Computed values

[r2SCAN meta-GGA] NbNiPd (Pmmn): ε_2^inter(0.5 eV) = 42, ε_2^inter(0.75 eV) = 36, ε_2^inter(1 eV) = 32, ε_2^inter(1.25 eV) = 23, ε_2^inter(1.5 eV) = 22, ε_2^inter(2 eV) = 28
[r2SCAN meta-GGA] La₃YRu₈P₈ (P4/mmm): ε_2^inter(3 eV) = 12, ε_2^inter(5 eV) = 10
[r2SCAN meta-GGA] Ir₅Ga₄Al (P4/mmm): ε_2^inter(0.5 eV) = 31, ε_2^inter(0.75 eV) = 29, ε_2^inter(1 eV) = 26, ε_2^inter(1.25 eV) = 24, ε_2^inter(1.5 eV) = 21, ε_2^inter(2 eV) = 16
[r2SCAN meta-GGA] Yb₄As₂O (I4/mmm): ε_2^inter(3 eV) = 4.9, ε_2^inter(5 eV) = 8.3
[r2SCAN meta-GGA] GdFe4P12 (Im-3): ε_2^inter(3 eV) = 17, ε_2^inter(5 eV) = 20
[r2SCAN meta-GGA] ZrCuSiP (P4/nmm): ε_2^inter(0.5 eV) = 33, ε_2^inter(0.75 eV) = 33, ε_2^inter(1 eV) = 25, ε_2^inter(1.25 eV) = 20, ε_2^inter(1.5 eV) = 20, ε_2^inter(2 eV) = 20
[r2SCAN meta-GGA] V2Si (Pnma): ε_2^inter(0.5 eV) = 65, ε_2^inter(0.75 eV) = 53, ε_2^inter(1 eV) = 38, ε_2^inter(1.25 eV) = 35, ε_2^inter(1.5 eV) = 29, ε_2^inter(2 eV) = 27
[r2SCAN meta-GGA] La₃Ir₄Al₇ (C2/m): ε_2^inter(3 eV) = 13, ε_2^inter(5 eV) = 8.2
[r2SCAN meta-GGA] Y6Ag5Au (Cmmm): ε_2^inter(0.5 eV) = 60, ε_2^inter(0.75 eV) = 53, ε_2^inter(1 eV) = 23, ε_2^inter(1.25 eV) = 9.9, ε_2^inter(1.5 eV) = 6.5, ε_2^inter(2 eV) = 5.8
[r2SCAN+rVV10] CaInSnBi (Pmmm): ε_2^inter(3 eV) = 8.0, ε_2^inter(5 eV) = 4.8
[r2SCAN meta-GGA] Ta₂WRh (P4/mmm): ε_2^inter(0.5 eV) = 51, ε_2^inter(0.75 eV) = 46, ε_2^inter(1 eV) = 33, ε_2^inter(1.25 eV) = 35, ε_2^inter(1.5 eV) = 33, ε_2^inter(2 eV) = 50
[r2SCAN meta-GGA] Rh₄Pt₄Sn (I4/mmm): ε_2^inter(3 eV) = 13, ε_2^inter(5 eV) = 5.7